According to DFT-PBEsol, the (010) surface of Y3CoTe [P21/m] (11.6 Å film) has a work function Φ of 3.10 eV.
According to DFT-r2SCAN, the (010) surface plane of AgCuNiSn [Ama2, #40] (13.4 Å slab) has a work function Φ of 4.44 eV.
According to DFT (LDA), a (100) surface slab of NiAgZn4 (~13 Å thick ({001} of the parent tetragonal lattice)) has a work function Φ of 4.02 eV.
At the DFT-HSE06 level, Co substituting for Ti in a sheet of TiZrTaSe6 (1 in 4) shows a work function Φ of 5.09 eV.